Simulation summary

We ran HSEsol on MnBr2 (C2/m) (on the lattice of MnCl2) and found that its maximum local spin moment is 4.503 μB. As measured, unstrained MnBr2 (trigonal, P-3m1) has an ordered moment of 5 μB (for Mn, 1.35 K). We ran PBEsol on trigonal CrLaTeO₆ (P-31c, No. 163) (+1.5% uniaxial strain along [11-20]) and found that its maximum local spin moment is 2.689 μB, its elastic strain energy is 1.375 meV/atom and its uniaxial stress (tension positive) is 2.331 GPa.